First-principles data

a free-standing (100) film of 7 cation layers cut from polar orthorhombic (Pca21) HfO2, polar axis c, bare | r2SCAN+rVV10 (remark: not checked against measurements) | surface stress along the cell's 5.01 Å edge (positive if tensile): 1.36 N/m | surface stress perpendicular to the cell's 5.01 Å edge (positive if tensile): 1.14 N/m | magnitude of the shear surface stress along the cell's 5.01 Å edge: 0.02 N/m